DFT results

[DFT (PBEsol)] LiNa₂P (P6₃/mmc): density = 1.753 g/cm³, mean distance to the nearest neighbour = 2.776 Å, lattice constant a = 4.533 Å, lattice constant c = 8.933 Å, mean distance from the P site to its 11 nearest neighbours = 2.896 Å
[DFT (r2SCAN)] ordered Hg₀.₇₅Cd₀.₂₅S (P4̄3m): density = 6.759 g/cm³, mean distance to the nearest neighbour = 2.553 Å, lattice constant a = 5.915 Å, mean distance from the Cd site to its 4 nearest neighbours = 2.545 Å
[r²SCAN+D3(BJ)] ordered Al₂Se₀.₅S₂.₅ (Cm): density = 2.877 g/cm³, mean distance to the nearest neighbour = 2.279 Å, lattice constant a = 19.00 Å, lattice constant b = 3.591 Å, lattice constant c = 6.214 Å, β of the conventional cell = 109.0 °
[DFT (r2SCAN)] Mg5S3Te2 (I-4m2): density = 2.950 g/cm³, mean distance to the nearest neighbour = 2.566 Å, lattice constant a = 4.278 Å, lattice constant c = 29.09 Å, mean distance from the Mg site to its 4 nearest neighbours = 2.593 Å
[DFT (r2SCAN)] B₂Mo (Pmmn): density = 6.839 g/cm³, mean distance to the nearest neighbour = 1.953 Å, lattice constant a = 2.922 Å, lattice constant b = 4.629 Å, lattice constant c = 4.221 Å, mean distance from the Mo site to its 8 nearest neighbours = 2.306 Å [lab value: B2Mo (hexagonal, P6/mmm): density 7.8 g/cm³]
[DFT (r2SCAN)] Hf₃SnZn₂ (P4/mmm): density = 11.42 g/cm³, mean distance to the nearest neighbour = 2.892 Å, lattice constant a = 3.077 Å, lattice constant c = 12.06 Å, mean distance from the Sn site to its 12 nearest neighbours = 3.140 Å
[DFT (r2SCAN)] AgCs₂F₄Rb (Immm): density = 4.833 g/cm³, mean distance to the nearest neighbour = 2.559 Å, lattice constant a = 3.894 Å, lattice constant b = 6.817 Å, lattice constant c = 13.85 Å, mean distance from Cs to its 6 nearest neighbours = 2.938 Å
[DFT (r2SCAN)] ordered Mg₀.₅Cd₀.₅Se₀.₅S₀.₅ (P1): density = 4.119 g/cm³, mean distance to the nearest neighbour = 2.509 Å, lattice constant a = 4.002 Å, lattice constant b = 6.455 Å, lattice constant c = 7.968 Å, mean distance from S to its 4 nearest neighbours = 2.508 Å